[r²SCAN] BaLaAu2 (#11): width of the hyperbolic frequency range = 0.00 eV, average imaginary part of the interband relative permittivity (800–2500 nm) = 32